{"formula": "substitution step from [SbF2(OH)4]⁻ to [SbF3(OH)3]⁻ in water (HF consumed, H2O released)", "xc": "PBE0-D3(BJ)/SMD//B3LYP-D4 with no outer waters", "remark": "not checked against measurements, and ωB97M-V/SMD's mean absolute error on binding constants is 8.1 log units", "log K at 25 °C": 6.3}
{"formula": "reaction [SiO2(OH)2]²⁻ + C6H8O7 ⇌ [Si(C6H5O7)(OH)3]²⁻ + H2O in aqueous solution", "case": "ligand, in any protonation state: citrate", "xc": "ωB97M-V/C-PCM//B3LYP-D4 with no outer waters", "remark": "not checked against measurements, and ωB97M-V/SMD's mean absolute error on binding constants is 8.1 log units", "log K at 25 °C": 34.7}
{"formula": "complexation of aqueous Hf(OH)4(H2O)2 by C2H8O7P2 to form Hf(C2H5O7P2)(OH)(H2O)3 plus 2 H2O", "case": "ligand, in any protonation state: 1-hydroxyethane-1,1-diphosphonate", "xc": "PBE0-D3(BJ)/SMD//B3LYP-D4 with no outer waters", "remark": "not checked against measurements, and ωB97M-V/SMD's mean absolute error on binding constants is 8.1 log units", "log K at 25 °C": 18.2}
{"formula": "complexation of aqueous Ti(OH)4(H2O)2 by C4H6O4 to form Ti(C4H5O4)(OH)3(H2O) plus 2 H2O", "case": "ligand, in any protonation state: succinate", "xc": "PBE0-D3(BJ)/SMD//B3LYP-D4 with no outer waters", "remark": "not checked against measurements, and ωB97M-V/SMD's mean absolute error on binding constants is 8.1 log units", "log K at 25 °C": 6.1}
{"formula": "the aqueous equilibrium [TaO(OH)3(H2O)2] + C3H7NO2 ⇌ [TaO(C3H7NO2)(OH)3(H2O)] + H2O", "case": "ligand, in any protonation state: L-alaninate", "xc": "DLPNO-CCSD(T)/CBS//B3LYP-D4 plus ωB97M-V/SMD solvation with no outer waters", "remark": "not checked against measurements, and ωB97M-V/SMD's mean absolute error on binding constants is 8.1 log units", "log K at 25 °C": 3.4}
{"formula": "the aqueous equilibrium [HfCl2(OH)2(H2O)2] + Cl⁻ + H⁺ ⇌ [HfCl3(OH)(H2O)2] + H2O", "xc": "LC-ωPBE-D3(BJ)/SMD//B3LYP-D4 with no outer waters and a literature proton hydration energy", "remark": "not checked against measurements, and ωB97M-V/SMD's mean absolute error on binding constants is 8.1 log units", "log K at 25 °C": 7.4}
{"formula": "aqueous equilibrium [Hf(OH)4(H2O)2] + NO3⁻ + H⁺ ⇌ [Hf(NO3)(OH)3(H2O)3]", "case": "ligand, in any protonation state: nitrate", "xc": "r²SCAN-D4/SMD//B3LYP-D4 with no outer waters and a literature proton hydration energy", "remark": "not checked against measurements, and ωB97M-V/SMD's mean absolute error on binding constants is 8.1 log units", "log K at 25 °C": 2.6}
{"formula": "substitution step from [MoO2(HPO4)(OH)(H2O)2]⁻ to [MoO2(H2PO4)2(OH)(H2O)]⁻ in water (H3PO4 consumed, H2O released)", "case": "ligand, in any protonation state: phosphate", "xc": "r²SCAN-D4/SMD//B3LYP-D4 with no outer waters", "remark": "not checked against measurements, and ωB97M-V/SMD's mean absolute error on binding constants is 8.1 log units", "log K at 25 °C": 4.5}
{"formula": "complexation of aqueous Ta(C2H3O2)(OH)4(H2O) by C2H4O2 to form Ta(C2H3O2)2(OH)3 plus 2 H2O", "case": "ligand, in any protonation state: acetate", "xc": "ωB97M-V/SMD//B3LYP-D4 with no outer waters", "remark": "not checked against measurements, and ωB97M-V/SMD's mean absolute error on binding constants is 8.1 log units", "log K at 25 °C": 1.0, "standard Gibbs free energy of reaction at 25 °C [kJ/mol]": -5.5}
{"formula": "reaction [WOF5(OH)]²⁻ + HF ⇌ [WOF6]²⁻ + H2O in aqueous solution", "xc": "DLPNO-CCSD(T)/CBS//B3LYP-D4 plus ωB97M-V/SMD solvation with no outer waters", "remark": "not checked against measurements, and ωB97M-V/SMD's mean absolute error on binding constants is 8.1 log units", "log K at 25 °C": 6.8}
{"formula": "formation of [NbOF2(OH)(H2O)2] and H2O from [NbOF(OH)2(H2O)2] and HF in aqueous solution", "xc": "ωB97M-V/SMD//B3LYP-D4 with no outer waters", "remark": "not checked against measurements, and ωB97M-V/SMD's mean absolute error on binding constants is 8.1 log units", "log K at 25 °C": 8.2, "standard Gibbs free energy of reaction at 25 °C [kJ/mol]": -46.6}
{"formula": "complexation of aqueous TaO(OH)3(H2O)2 by C2H5NO2 to form TaO(C2H4NO2)(OH)2(H2O) plus 2 H2O", "case": "ligand, in any protonation state: glycinate", "xc": "ωB97M-V/SMD//B3LYP-D4 with 12 explicit outer waters", "remark": "not checked against measurements, and ωB97M-V/SMD's mean absolute error on binding constants is 1.8 log units", "log K at 25 °C": 3.0, "standard Gibbs free energy of reaction at 25 °C [kJ/mol]": -17.3}
{"formula": "the aqueous equilibrium [Hf(HPO4)(OH)2(H2O)3] + H3PO4 ⇌ [Hf(HPO4)(H2PO4)(OH)(H2O)3] + H2O", "case": "ligand, in any protonation state: phosphate", "xc": "r²SCAN-D4/SMD//B3LYP-D4 with 12 explicit outer waters", "remark": "not checked against measurements, and ωB97M-V/SMD's mean absolute error on binding constants is 1.8 log units", "log K at 25 °C": 3.0}
{"formula": "formation of [PtCl2(OH)4]²⁻ from [PtCl(OH)5]²⁻, Cl⁻ and H⁺ in aqueous solution with release of H2O", "xc": "ωB97M-V/SMD//B3LYP-D4 with 12 explicit outer waters", "remark": "not checked against measurements, and ωB97M-V/SMD's mean absolute error on binding constants is 1.8 log units", "log K at 25 °C": 5.5, "standard Gibbs free energy of reaction at 25 °C [kJ/mol]": -31.2}
{"formula": "ligand exchange [Zr(OH)4(H2O)2] + Br⁻ + H⁺ ⇌ [ZrBr(OH)3(H2O)2] + H2O in water", "xc": "PBE0-D3(BJ)/SMD//B3LYP-D4 with 12 explicit outer waters", "remark": "not checked against measurements, and ωB97M-V/SMD's mean absolute error on binding constants is 1.8 log units", "log K at 25 °C": 0.7}
{"formula": "reaction [SnF5(OH)]²⁻ + HF ⇌ [SnF6]²⁻ + H2O in aqueous solution", "xc": "ωB97M-V/C-PCM//B3LYP-D4 with no outer waters", "remark": "not checked against measurements, and ωB97M-V/SMD's mean absolute error on binding constants is 8.1 log units", "log K at 25 °C": 8.2}
{"formula": "formation of [ReO2F2(OH)(H2O)] and H2O from [ReO3F(H2O)2] and HF in aqueous solution", "xc": "ωB97M-V/C-PCM//B3LYP-D4 with no outer waters", "remark": "not checked against measurements, and ωB97M-V/SMD's mean absolute error on binding constants is 8.1 log units", "log K at 25 °C": -1.6}
{"formula": "reaction [MoO3F(OH)(H2O)]²⁻ + HF ⇌ [MoO3F2(H2O)]²⁻ + H2O in aqueous solution", "xc": "ωB97M-V/SMD//B3LYP-D4 with 12 explicit outer waters", "remark": "not checked against measurements, and ωB97M-V/SMD's mean absolute error on binding constants is 1.8 log units", "log K at 25 °C": 7.5, "standard Gibbs free energy of reaction at 25 °C [kJ/mol]": -42.6}
{"formula": "formation of [Ge(H2PO4)2(OH)2(H2O)] and H2O from [Ge(H2PO4)(OH)3(H2O)] and H3PO4 in aqueous solution", "case": "ligand, in any protonation state: phosphate", "xc": "ωB97M-V/SMD//B3LYP-D4 with no outer waters", "remark": "not checked against measurements, and ωB97M-V/SMD's mean absolute error on binding constants is 8.1 log units", "log K at 25 °C": 0.7, "standard Gibbs free energy of reaction at 25 °C [kJ/mol]": -4.2}
{"formula": "substitution step from [VO2(OH)2]⁻ to [VO2(C2O4)(H2O)]⁻ in water (C2H2O4 consumed, H2O released)", "case": "ligand, in any protonation state: oxalate", "xc": "PBE0-D3(BJ)/SMD//B3LYP-D4 with 12 explicit outer waters", "remark": "not checked against measurements, and ωB97M-V/SMD's mean absolute error on binding constants is 1.8 log units", "log K at 25 °C": 6.7}
{"formula": "the aqueous equilibrium [Si(C6H4O2)(OH)3]⁻ + C6H6O2 ⇌ [Si(C6H4O2)2(OH)]⁻ + 2 H2O", "case": "ligand, in any protonation state: catecholate", "xc": "ωB97M-V/SMD//B3LYP-D4 with 12 explicit outer waters plus a DLPNO-CCSD(T) correction found without them", "remark": "not checked against measurements, and ωB97M-V/SMD's mean absolute error on binding constants is 1.8 log units", "log K at 25 °C": 3.5}
{"formula": "the aqueous equilibrium [MoO4]²⁻ + C6H5NO2 ⇌ [MoO3(C6H4NO2)(OH)]²⁻", "case": "ligand, in any protonation state: picolinate", "xc": "ωB97M-V/SMD//B3LYP-D4 with 12 explicit outer waters plus a DLPNO-CCSD(T) correction found without them", "remark": "not checked against measurements, and ωB97M-V/SMD's mean absolute error on binding constants is 1.8 log units", "log K at 25 °C": 2.5}
{"formula": "substitution step from [TaF4(OH)2]⁻ to [TaF5(OH)]⁻ in water (HF consumed, H2O released)", "xc": "r²SCAN-D4/SMD//B3LYP-D4 with no outer waters", "remark": "not checked against measurements, and ωB97M-V/SMD's mean absolute error on binding constants is 8.1 log units", "log K at 25 °C": 8.3}
{"formula": "the aqueous equilibrium [TaO(OH)3(H2O)2] + C2H2O4 ⇌ [Ta(C2O4)(OH)3(H2O)] + 2 H2O", "case": "ligand, in any protonation state: oxalate", "xc": "ωB97M-V/SMD//B3LYP-D4 with 12 explicit outer waters plus a DLPNO-CCSD(T) correction found without them", "remark": "not checked against measurements, and ωB97M-V/SMD's mean absolute error on binding constants is 1.8 log units", "log K at 25 °C": 3.0}